Relaxed structures from a DFT study of a Ga vacancy near the interface of Al2SiO5 on GaN(0001)

They can include metastable forms and reference structures, such as a clean host or a free molecule. Learned potentials proposed many of the starting structures, and made any amorphous part.

A periodic cell (Al30Ga74H4N75O76Si15, charge +1), relaxed in r2SCAN:
274
Lattice="11.4785 0 0 -0.4415 11.47 0 0.5053 -0.5656 23.5528" pbc="T T T"
N 8.172 5.497 0.04
N 10.31 7.829 0.045
N 1.03 10.14 0.035
N 3.603 0.925 0.052
N 0.497 1.653 0.063
N 2.708 3.959 0.081
N 9.418 10.852 0.067
Ga 8.508 0.707 0.502
Ga 5.415 1.423 0.513
Ga 6.811 6.79 0.543
Ga 7.624 3.692 0.551
Ga 4.503 4.418 0.598
Ga 1.467 5.32 0.631
Ga 9.945 5.993 0.619
Ga 5.923 9.825 0.591
Ga 2.257 2.184 0.702
Ga 10.735 2.993 0.671
Ga 0.631 8.346 0.652
Ga 8.965 9.062 0.697
Ga 2.831 10.552 0.654
Ga -0.303 11.369 0.723
N 8.505 0.687 2.479
N 5.424 1.436 2.486
N 7.626 3.732 2.508
N 4.537 4.51 2.526
N 6.746 6.793 2.497
N 5.9 9.885 2.541
N 2.318 2.202 2.621
N 10.723 2.982 2.605
N 1.454 5.308 2.573
N 9.856 6.037 2.565
N 0.587 8.339 2.579
N 8.97 9.091 2.614
N 2.776 10.631 2.591
N -0.32 11.376 2.638
N 3.667 7.587 2.691
Ga 4.985 6.297 3.148
Ga 6.754 0.19 3.184
Ga 3.668 0.936 3.217
Ga 8.943 2.464 3.181
Ga 5.863 3.223 3.158
Ga 2.767 4.01 3.199
Ga 11.174 4.771 3.223
Ga 8.073 5.519 3.164
Ga 1.915 7.076 3.219
Ga 10.301 7.817 3.226
Ga 7.185 8.577 3.191
Ga 4.123 9.364 3.177
Ga 9.375 10.888 3.225
Ga 0.554 1.697 3.264
Ga 1.025 10.115 3.256
N 6.743 0.189 5.138
N 8.942 2.468 5.132
N 5.849 3.235 5.112
N 2.761 3.998 5.149
N 8.063 5.53 5.12
N 4.973 6.292 5.12
N 7.176 8.588 5.142
N 3.648 0.942 5.167
N 0.555 1.698 5.203
N 11.163 4.764 5.162
N 1.883 7.069 5.18
N 10.286 7.833 5.17
N 4.096 9.37 5.157
N 1.004 10.125 5.196
N 9.381 10.89 5.168
Ga 11.587 -0.088 5.839
Ga 8.503 0.694 5.801
Ga 5.411 1.459 5.785
Ga 2.326 2.217 5.819
Ga 10.704 2.982 5.794
Ga 7.614 3.742 5.762
Ga 4.527 4.513 5.77
Ga 1.448 5.279 5.799
Ga 9.833 6.042 5.774
Ga 6.731 6.804 5.771
Ga 3.663 7.578 5.784
Ga 0.569 8.346 5.834
Ga 8.941 9.1 5.796
Ga 5.857 9.871 5.793
Ga 2.772 10.628 5.831
N 8.504 0.694 7.747
N 5.392 1.468 7.73
N 10.703 2.983 7.741
N 7.607 3.74 7.714
N 4.51 4.519 7.72
N 1.443 5.284 7.744
N 9.835 6.045 7.715
N 6.711 6.806 7.719
N 3.652 7.572 7.736
N 8.935 9.099 7.748
N 5.839 9.875 7.746
N 11.572 -0.091 7.8
N 2.312 2.212 7.784
N 0.572 8.363 7.784
N 2.755 10.622 7.794
Ga 8.057 5.538 8.31
Ga 6.725 0.202 8.357
Ga 3.648 0.931 8.415
Ga 0.528 1.702 8.399
Ga 8.94 2.48 8.378
Ga 5.829 3.254 8.363
Ga 2.759 4.013 8.395
Ga 11.156 4.768 8.358
Ga 4.948 6.289 8.4
Ga 1.897 7.068 8.395
Ga 10.277 7.829 8.368
Ga 7.162 8.588 8.374
Ga 4.08 9.334 8.432
Ga 9.353 10.873 8.431
Ga 0.995 10.143 8.479
N 8.068 5.553 10.236
N 6.711 0.232 10.282
N 8.944 2.497 10.34
N 5.81 3.271 10.308
N 11.164 4.764 10.309
N 1.892 7.067 10.329
N 10.301 7.819 10.306
N 7.143 8.579 10.317
N 3.637 0.925 10.383
N 0.5 1.697 10.364
N 2.738 4.014 10.362
N 4.932 6.269 10.358
N 4.072 9.309 10.386
N 9.304 10.866 10.406
N 0.974 10.175 10.494
Ga 5.401 1.473 10.945
Ga 2.284 2.213 10.889
Ga 7.592 3.799 10.856
Ga 9.825 6.046 10.856
Ga 6.712 6.785 10.889
Ga 5.843 9.894 10.925
Ga 8.439 0.723 10.979
Ga 10.695 3.013 10.974
Ga 4.497 4.515 11.042
Ga 1.429 5.31 10.959
Ga 0.574 8.329 10.958
Ga 8.912 9.029 11.017
Ga 11.478 -0.061 11.054
Ga 3.636 7.534 11.117
Ga 2.81 10.602 11.11
H 9.048 8.704 12.504
O 5.981 10.363 12.642
O 7.55 3.834 12.704
O 9.771 5.678 12.703
O 6.815 6.41 12.676
O 5.443 1.822 12.806
O 2.221 2.093 12.753
O 0.905 8.189 12.782
O 11.059 0.371 12.908
O 8.334 1.089 12.854
O 11.088 3.163 12.881
O 4.149 4.167 12.909
O 1.167 5.471 12.856
O 3.543 7.1 12.897
O 3.276 10.472 12.883
Al 7.097 2.27 13.426
Al 0.594 1.777 13.502
Al 11.127 4.84 13.477
Al 8.167 5.439 13.501
Al 3.855 2.255 13.602
Al 2.119 6.684 13.789
Al 9.483 0.176 13.909
O 8.107 10.088 14.047
Si 6.42 10.078 14.13
Si 0.509 8.841 14.213
Al 6.326 7.049 14.278
Si 4.25 4.778 14.437
O 1.291 10.238 14.433
Si 2.833 10.822 14.373
O 8.102 7.044 14.617
O 5.899 8.647 14.644
O 10.458 8.914 14.555
O 3.444 0.92 14.668
O 8.689 4.478 14.88
O 5.527 5.613 14.853
Al 8.794 8.639 14.903
O 7.066 2.384 15.106
O 4.068 3.27 15.141
O 2.907 5.513 15.072
O 1.123 7.558 15.105
O 6.456 -0.301 15.224
O 0.729 1.69 15.177
O 11.155 5.239 15.257
O 9.685 0.713 15.511
O 3.5 10.276 15.83
Si 9.723 4.734 16.012
Al 11.542 6.735 16.442
Al 0.955 0.74 16.537
O 8.499 9.189 16.484
Si 6.603 2.423 16.593
Al 5.523 -0.346 16.665
Al 3.506 2.369 16.706
O 10.069 3.33 16.804
O 5.23 1.512 16.863
O 1.749 3.474 16.858
Al 2.733 5.012 16.92
O 0.667 10.502 16.862
Al 9.429 1.364 17.044
O 9.657 6.074 16.962
O 6.504 3.873 17.248
O 2.587 0.927 17.268
O 1.439 6.157 17.408
Al 2.562 10.602 17.36
O 11.082 8.089 17.459
O 7.709 1.637 17.581
Al 11.695 3.199 17.61
O 3.868 6.499 17.584
O 6.707 6.719 17.713
O 3.902 3.816 17.795
O 11.271 1.362 17.867
Si 8.091 9.69 17.912
O 6.487 10.161 17.912
Si 0.328 9.372 17.995
Al 8.432 6.713 18.231
O 1.975 9.015 18.166
O 4.111 10.778 18.205
O 9.332 -0.301 18.26
Si 5.277 6.838 18.397
Al 2.428 7.298 18.404
Al 5.445 4.041 18.599
O 8.386 8.405 18.884
O 11.347 4.132 19.035
O 4.806 8.196 19.125
Al 5.252 9.884 19.159
O 11.21 10.174 19.23
Al 10.723 0.141 19.263
O 8.825 5.298 19.311
Al 7.587 1.907 19.442
O 9.242 2.56 19.364
O 5.31 5.58 19.536
Si 9.831 4.098 19.613
O 6.249 3.022 19.784
O 2.128 6.967 20.024
O 7.297 0.362 20.217
O 10.696 0.91 20.912
O 5.434 10.016 20.955
O 10.229 3.806 21.236
O 1.727 -0.372 21.286
O 1.443 2.56 21.31
O 2.39 4.712 21.255
Al 5.526 6.038 21.295
O 9.422 7.276 21.284
O 6.331 7.566 21.273
O 2.983 9.156 21.329
O 8.101 9.839 21.321
O 7.797 2.41 21.399
O 0.304 6 21.392
O 0.298 8.612 21.444
O 4.63 2.569 21.455
Si 2.372 6.343 21.477
Si 6.829 10.799 21.456
Al 9.519 2.173 21.575
Si 6.233 2.933 21.628
Al 0.519 4.216 21.579
O 3.986 6.778 21.633
Al 7.957 8.13 21.619
Al 4.588 8.519 21.701
Al 0.84 0.99 21.761
Al 3.067 3.189 21.79
Si 10.91 7.295 21.839
Si 1.547 9.608 21.812
O 6.466 4.634 21.869
H 4.054 0.33 22.585
H 8.714 4.945 22.574
H 9.924 10.221 22.6
N 5.805 5.349 23.137
N 7.241 -0.347 23.238
N 2.094 6.456 23.252
N 9.525 1.912 23.45
N 6.338 2.623 23.451
N 11.737 4.147 23.51
N 7.772 8.011 23.539
N 4.72 8.93 23.514

A periodic cell (Al30Ga74H4N75O76Si15, net moment 1 μB), relaxed in r2SCAN:
274
Lattice="11.4785 0 0 -0.4415 11.47 0 0.5053 -0.5656 23.5528" pbc="T T T"
N 0.486 1.654 0.047
N 10.252 7.832 0.01
N 3.601 0.83 0.074
N 2.721 3.97 0.055
N 7.958 5.618 0.087
N 7.223 8.648 0.059
N 0.991 10.122 0.074
N 9.385 10.879 0.081
N 4.19 9.095 0.26
Ga 8.472 0.738 0.514
Ga 5.371 1.488 0.533
Ga 7.549 3.772 0.543
Ga 1.431 5.348 0.539
Ga 10.698 3.009 0.621
Ga 4.515 4.56 0.603
Ga 9.832 6.011 0.558
Ga 0.591 8.287 0.584
Ga 2.268 2.181 0.674
Ga 6.49 6.942 0.708
Ga 8.953 9.066 0.705
Ga 5.912 9.891 0.663
Ga 2.803 10.458 0.691
Ga -0.321 11.377 0.725
N 4.269 7.71 0.942
N 3.848 7.706 2.413
N 8.516 0.725 2.493
N 5.424 1.478 2.506
N 7.624 3.769 2.513
N 1.483 5.342 2.515
N 9.858 6.058 2.535
N 0.609 8.351 2.538
N 2.326 2.223 2.602
N 10.733 3.011 2.575
N 4.54 4.552 2.572
N 6.783 6.85 2.635
N 8.999 9.12 2.629
N 5.939 9.951 2.599
N 2.795 10.641 2.62
N -0.309 11.401 2.641
Ga 1.991 7.119 3.085
Ga 6.773 0.255 3.211
Ga 3.668 0.964 3.215
Ga 0.56 1.728 3.24
Ga 8.955 2.51 3.165
Ga 5.866 3.266 3.17
Ga 2.769 4.036 3.171
Ga 11.196 4.81 3.167
Ga 8.095 5.551 3.171
Ga 5.022 6.33 3.201
Ga 10.329 7.826 3.202
Ga 7.224 8.63 3.242
Ga 4.18 9.435 3.234
Ga 1.028 10.123 3.237
Ga 9.389 10.918 3.224
N 8.966 2.498 5.126
N 5.869 3.265 5.128
N 2.778 4.02 5.135
N 11.194 4.796 5.127
N 8.091 5.552 5.138
N 4.985 6.327 5.145
N 1.951 7.107 5.083
N 6.763 0.226 5.163
N 3.666 0.966 5.17
N 0.575 1.723 5.188
N 10.319 7.852 5.158
N 7.207 8.627 5.187
N 4.125 9.394 5.177
N 1.026 10.146 5.184
N 9.402 10.917 5.173
Ga 1.481 5.324 5.75
Ga 0.133 -0.064 5.826
Ga 8.532 0.726 5.801
Ga 5.426 1.491 5.792
Ga 2.342 2.245 5.808
Ga 10.732 3.016 5.77
Ga 7.638 3.768 5.764
Ga 4.541 4.54 5.766
Ga 9.863 6.062 5.761
Ga 6.757 6.829 5.773
Ga 3.685 7.606 5.801
Ga 0.614 8.356 5.792
Ga 8.982 9.123 5.801
Ga 5.885 9.905 5.816
Ga 2.788 10.653 5.828
N 8.534 0.714 7.749
N 5.413 1.488 7.738
N 10.732 3.005 7.726
N 7.633 3.758 7.719
N 4.532 4.54 7.72
N 1.472 5.313 7.712
N 9.866 6.062 7.708
N 6.738 6.824 7.725
N 3.677 7.594 7.745
N 11.603 -0.074 7.793
N 2.335 2.232 7.778
N 0.608 8.376 7.758
N 8.971 9.114 7.755
N 5.865 9.896 7.765
N 2.779 10.641 7.793
Ga 11.191 4.787 8.34
Ga 8.087 5.559 8.304
Ga 6.753 0.225 8.354
Ga 3.668 0.949 8.412
Ga 0.553 1.72 8.388
Ga 8.973 2.502 8.369
Ga 5.852 3.277 8.358
Ga 2.778 4.035 8.379
Ga 4.975 6.308 8.399
Ga 1.922 7.085 8.39
Ga 10.317 7.844 8.357
Ga 7.193 8.604 8.373
Ga 4.103 9.356 8.438
Ga 9.385 10.89 8.424
Ga 1.022 10.154 8.469
N 8.099 5.569 10.233
N 6.741 0.247 10.278
N 8.976 2.511 10.331
N 5.836 3.287 10.304
N 11.195 4.772 10.296
N 1.92 7.077 10.326
N 10.339 7.829 10.299
N 7.173 8.59 10.318
N 3.66 0.935 10.383
N 0.527 1.707 10.355
N 2.761 4.025 10.351
N 4.961 6.283 10.359
N 4.096 9.323 10.394
N 9.336 10.875 10.399
N 1.004 10.184 10.494
Ga 7.622 3.812 10.841
Ga 9.859 6.055 10.847
Ga 5.426 1.487 10.929
Ga 2.308 2.225 10.883
Ga 6.741 6.797 10.892
Ga 5.872 9.907 10.915
Ga 11.508 -0.051 11.049
Ga 8.473 0.734 10.961
Ga 10.726 3.023 10.968
Ga 4.521 4.528 11.036
Ga 1.456 5.32 10.952
Ga 0.607 8.339 10.961
Ga 8.945 9.037 11.009
Ga 3.663 7.544 11.12
Ga 2.838 10.614 11.127
H 9.083 8.699 12.491
O 5.982 10.374 12.632
O 2.246 2.084 12.749
O 7.582 3.836 12.69
O 9.806 5.675 12.694
O 6.843 6.406 12.678
O 8.369 1.091 12.831
O 5.463 1.824 12.792
O 1.187 5.472 12.848
O 0.958 8.192 12.787
O 11.088 0.371 12.904
O 11.12 3.159 12.881
O 4.164 4.173 12.893
O 3.562 7.094 12.896
O 3.29 10.48 12.907
Al 7.125 2.266 13.391
Al 0.622 1.769 13.51
Al 11.155 4.833 13.479
Al 8.201 5.439 13.491
Al 3.877 2.237 13.595
Al 2.132 6.687 13.782
Al 9.505 0.178 13.902
O 8.118 10.095 14.017
Si 6.43 10.08 14.116
Si 0.539 8.838 14.218
Al 6.361 7.039 14.29
Si 4.258 4.777 14.425
Si 2.864 10.815 14.41
O 10.481 8.933 14.503
O 1.325 10.224 14.468
O 8.142 7.047 14.607
O 5.927 8.64 14.622
O 3.465 0.919 14.687
O 5.533 5.613 14.844
O 8.717 4.478 14.871
Al 8.823 8.651 14.867
O 7.118 2.334 15.065
O 4.08 3.262 15.112
O 2.912 5.505 15.067
O 1.124 7.54 15.108
O 6.448 -0.313 15.209
O 0.77 1.664 15.183
O 11.185 5.215 15.258
O 9.709 0.71 15.504
O 3.525 10.271 15.873
Si 9.748 4.717 16.01
O 8.584 9.245 16.439
Si 6.631 2.375 16.542
Al 11.555 6.724 16.463
Al 0.994 0.743 16.566
Al 3.551 2.348 16.678
Al 5.141 11.067 16.701
O 5.248 1.492 16.83
O 10.068 3.315 16.811
O 1.724 3.483 16.898
Al 2.727 5.012 16.913
O 0.723 10.506 16.902
Al 9.434 1.345 17.044
O 9.7 6.067 16.954
O 6.569 3.847 17.147
O 2.623 0.938 17.297
Al 2.612 10.605 17.424
O 7.695 1.551 17.533
O 1.442 6.148 17.452
O 6.747 6.783 17.509
O 11.113 8.1 17.451
O 3.865 6.6 17.555
Al 11.68 3.187 17.657
O 3.941 3.845 17.706
O 6.49 10.145 17.813
O 11.269 1.343 17.876
Si 8.094 9.686 17.858
Si 0.354 9.372 18.021
Al 8.426 6.708 18.181
O 1.992 9.008 18.242
O 9.305 -0.301 18.285
Si 5.339 6.93 18.252
O 4.158 10.778 18.265
Al 5.507 4.016 18.486
Al 2.429 7.279 18.472
O 8.372 8.402 18.82
O 11.26 4.054 19.096
O 5.013 8.251 19.107
O 11.198 10.167 19.238
Al 10.707 0.126 19.272
O 8.75 5.261 19.256
O 5.434 5.604 19.306
Al 5.377 10 19.272
Al 7.47 1.723 19.405
O 9.122 2.487 19.371
O 6.168 2.884 19.649
Si 9.718 4.04 19.629
O 6.923 0.096 20.052
O 2.226 6.926 20.108
O 10.669 0.866 20.923
Al 5.708 5.928 21.016
O 10.074 3.738 21.248
O 11.503 5.917 21.243
O 5.358 9.858 21.18
O 1.783 -0.436 21.308
O 7.633 2.051 21.331
O 1.403 2.526 21.28
O 2.327 4.682 21.252
O 9.376 7.412 21.254
O 8.03 9.904 21.332
O 4.564 2.427 21.41
O 6.39 7.47 21.367
O 0.321 8.566 21.43
Al 0.426 4.226 21.53
O 3.019 8.967 21.549
Si 6.699 10.773 21.521
Al 9.415 2.104 21.562
Si 6.146 2.902 21.552
O 6.368 4.511 21.648
Si 2.543 6.292 21.553
O 4.19 6.531 21.637
Al 0.851 0.94 21.741
Al 7.94 8.191 21.72
Al 3.037 3.157 21.762
Si 10.866 7.268 21.79
Al 4.639 8.303 21.866
Si 1.563 9.533 21.86
H 4.057 0.266 22.605
H 8.421 5.093 22.621
H 9.899 10.247 22.614
N 2.088 6.467 23.197
N 7.167 -0.332 23.281
N 9.446 1.94 23.446
N 6.285 2.677 23.435
N 11.663 4.159 23.476

A periodic cell (Al30Ga74H4N75O76Si15, charge +1, net moment 4 μB), relaxed in r2SCAN:
274
Lattice="11.4785 0 0 -0.4415 11.47 0 0.5053 -0.5656 23.5528" pbc="T T T"
N 3.589 0.929 0.033
N 10.29 7.838 0.042
N 7.249 8.612 0.024
N 1 10.143 0.03
N 0.47 1.663 0.051
N 2.695 3.965 0.05
N 8.094 5.551 0.072
N 9.389 10.873 0.067
Ga 8.472 0.732 0.5
Ga 5.391 1.489 0.505
Ga 7.573 3.735 0.546
Ga 10.688 3.007 0.633
Ga 4.49 4.489 0.586
Ga 1.42 5.267 0.608
Ga 9.893 5.995 0.596
Ga 6.74 6.846 0.624
Ga 0.576 8.37 0.648
Ga 5.91 9.861 0.58
Ga 2.794 10.577 0.619
Ga 2.239 2.197 0.679
Ga 8.95 9.082 0.707
Ga -0.331 11.387 0.716
N 8.487 0.692 2.479
N 5.405 1.445 2.482
N 7.607 3.744 2.512
N 4.517 4.5 2.543
N 5.873 9.89 2.532
N 2.3 2.204 2.603
N 10.702 2.985 2.58
N 1.44 5.302 2.554
N 9.845 6.041 2.555
N 6.747 6.815 2.571
N 0.578 8.337 2.571
N 8.961 9.102 2.624
N 2.765 10.626 2.563
N -0.332 11.379 2.631
N 3.659 7.578 2.82
Ga 6.737 0.203 3.18
Ga 3.651 0.944 3.204
Ga 0.536 1.706 3.249
Ga 8.924 2.473 3.174
Ga 5.847 3.226 3.165
Ga 2.757 4.004 3.201
Ga 11.152 4.766 3.211
Ga 8.07 5.523 3.179
Ga 5.01 6.252 3.191
Ga 1.853 7.053 3.245
Ga 10.28 7.817 3.227
Ga 7.176 8.596 3.216
Ga 4.117 9.411 3.212
Ga 1.011 10.119 3.249
Ga 9.363 10.899 3.227
N 6.733 0.188 5.134
N 8.935 2.469 5.127
N 5.843 3.235 5.119
N 8.062 5.529 5.134
N 4.967 6.288 5.145
N 3.639 0.938 5.156
N 0.548 1.699 5.191
N 2.752 3.996 5.151
N 11.158 4.763 5.152
N 1.873 7.065 5.186
N 10.281 7.833 5.17
N 7.17 8.598 5.16
N 4.088 9.368 5.165
N 0.999 10.124 5.187
N 9.376 10.894 5.168
Ga 11.582 -0.084 5.837
Ga 8.497 0.697 5.8
Ga 5.402 1.46 5.785
Ga 2.318 2.215 5.819
Ga 10.697 2.982 5.791
Ga 7.609 3.741 5.769
Ga 4.519 4.505 5.784
Ga 1.44 5.27 5.808
Ga 9.832 6.04 5.779
Ga 6.731 6.805 5.782
Ga 3.656 7.572 5.802
Ga 0.561 8.349 5.84
Ga 8.94 9.104 5.803
Ga 5.853 9.876 5.807
Ga 2.76 10.632 5.837
N 8.506 0.692 7.745
N 5.39 1.466 7.728
N 10.704 2.982 7.738
N 7.608 3.737 7.719
N 4.51 4.514 7.729
N 1.443 5.279 7.747
N 9.84 6.042 7.718
N 6.714 6.802 7.725
N 3.653 7.568 7.743
N 11.575 -0.092 7.797
N 2.312 2.209 7.782
N 0.575 8.361 7.786
N 8.94 9.097 7.751
N 5.837 9.873 7.752
N 2.755 10.62 7.792
Ga 8.061 5.536 8.316
Ga 6.726 0.203 8.354
Ga 3.649 0.928 8.419
Ga 0.529 1.701 8.401
Ga 8.943 2.478 8.38
Ga 5.83 3.252 8.37
Ga 2.759 4.008 8.403
Ga 11.158 4.763 8.367
Ga 4.952 6.285 8.408
Ga 1.898 7.062 8.4
Ga 10.281 7.826 8.374
Ga 7.165 8.584 8.374
Ga 4.079 9.332 8.437
Ga 9.357 10.871 8.433
Ga 0.996 10.143 8.484
N 8.079 5.551 10.239
N 6.717 0.23 10.274
N 8.952 2.493 10.338
N 5.819 3.268 10.313
N 11.171 4.759 10.314
N 1.902 7.058 10.33
N 10.311 7.815 10.308
N 7.15 8.572 10.311
N 3.643 0.918 10.385
N 0.507 1.695 10.363
N 2.746 4.009 10.368
N 4.943 6.263 10.363
N 4.076 9.303 10.387
N 9.314 10.86 10.409
N 0.984 10.173 10.494
Ga 5.408 1.469 10.943
Ga 2.291 2.208 10.892
Ga 7.602 3.797 10.859
Ga 9.834 6.042 10.865
Ga 6.722 6.781 10.897
Ga 5.85 9.888 10.908
Ga 8.445 0.717 10.97
Ga 10.702 3.009 10.983
Ga 1.437 5.304 10.969
Ga 0.585 8.325 10.953
Ga 8.916 9.022 11.017
Ga 11.49 -0.062 11.057
Ga 4.506 4.511 11.053
Ga 3.645 7.527 11.122
Ga 2.82 10.596 11.123
H 9.036 8.668 12.497
O 6.017 10.356 12.616
O 7.572 3.831 12.707
O 9.789 5.675 12.71
O 6.836 6.405 12.682
O 8.352 1.086 12.839
O 5.455 1.816 12.803
O 2.237 2.088 12.752
O 0.955 8.188 12.764
O 11.089 0.373 12.91
O 11.102 3.16 12.887
O 4.162 4.164 12.919
O 1.183 5.46 12.868
O 3.571 7.08 12.9
O 3.308 10.453 12.89
Al 7.112 2.261 13.413
Al 0.616 1.781 13.517
Al 11.138 4.835 13.495
Al 8.187 5.429 13.515
Al 3.867 2.241 13.606
Al 2.151 6.664 13.795
Al 9.507 0.182 13.892
O 8.14 10.093 14.03
Si 6.451 10.082 14.106
Si 0.549 8.831 14.192
Al 6.345 7.048 14.283
O 1.329 10.219 14.444
Si 2.869 10.806 14.384
Si 4.277 4.768 14.451
O 10.493 8.885 14.502
O 8.122 7.036 14.624
O 5.934 8.654 14.631
O 3.461 0.905 14.664
O 8.743 4.474 14.891
O 5.557 5.604 14.856
Al 8.831 8.632 14.865
O 7.106 2.402 15.085
O 4.088 3.254 15.14
O 2.941 5.508 15.099
O 1.16 7.552 15.089
O 6.476 -0.279 15.174
O 0.782 1.74 15.19
O 11.18 5.256 15.271
O 9.73 0.753 15.475
O 3.545 10.281 15.848
Si 9.751 4.762 16.042
Al 0.086 6.764 16.423
O 8.608 9.212 16.445
Al 1.046 0.841 16.576
Si 6.665 2.44 16.576
Al 5.601 -0.383 16.654
Al 3.633 2.386 16.735
O 5.302 1.518 16.849
O 10.092 3.388 16.894
O 0.734 10.593 16.875
Al 9.481 1.366 17.017
O 1.735 3.519 16.983
Al 2.753 5.03 16.95
O 9.681 6.12 16.968
O 6.594 3.892 17.228
O 2.674 0.988 17.307
O 1.452 6.184 17.403
O 11.148 8.15 17.407
Al 2.639 10.652 17.39
O 7.765 1.606 17.529
Al 11.696 3.248 17.74
O 3.987 3.882 17.742
O 3.893 6.626 17.664
O 6.694 6.778 17.764
O 6.509 10.111 17.776
O 11.288 1.394 17.896
Si 8.125 9.693 17.852
Si 0.373 9.434 17.966
O 9.341 -0.284 18.249
Al 8.422 6.738 18.233
O 2.012 9.072 18.179
O 4.192 10.807 18.222
Al 2.409 7.345 18.386
Si 5.294 6.903 18.526
Al 5.536 4.079 18.589
O 8.421 8.441 18.855
O 11.31 4.08 19.231
Al 5.413 10.065 19.231
O 11.23 10.192 19.216
Al 10.733 0.143 19.255
O 8.805 5.304 19.279
O 4.926 8.293 19.316
Al 7.518 1.714 19.377
O 9.142 2.53 19.458
O 6.194 2.826 19.646
O 5.326 5.583 19.564
Si 9.724 4.078 19.678
O 7.051 0.071 19.963
O 2.1 6.97 19.995
O 10.666 0.887 20.911
O 5.341 10.007 21.106
O 2.318 4.689 21.204
O 1.746 -0.381 21.293
O 7.645 1.944 21.349
O 1.405 2.54 21.284
O 10.073 3.806 21.309
O 9.38 7.296 21.292
O 6.336 7.48 21.332
O 8.032 9.859 21.339
O 4.602 2.572 21.416
O 0.258 6.005 21.396
Si 2.394 6.311 21.407
O 0.243 8.632 21.441
O 2.933 9.033 21.354
Al 9.417 2.124 21.537
Si 6.227 2.907 21.511
Al 0.439 4.202 21.479
O 6.685 4.461 21.502
Al 5.646 5.862 21.463
Al 4.595 8.389 21.499
Si 6.744 10.802 21.478
O 4.01 6.643 21.612
Al 0.819 0.972 21.749
Al 7.918 8.136 21.66
Al 3.038 3.184 21.751
Si 10.872 7.304 21.83
Si 1.526 9.583 21.799
H 4.048 0.355 22.564
H 8.561 4.999 22.604
H 9.895 10.235 22.6
N 2.061 6.463 23.199
N 7.191 -0.334 23.258
N 9.465 1.933 23.431
N 6.313 2.681 23.421
N 5.635 5.578 23.417
N 4.689 8.917 23.423
N 11.699 4.164 23.469
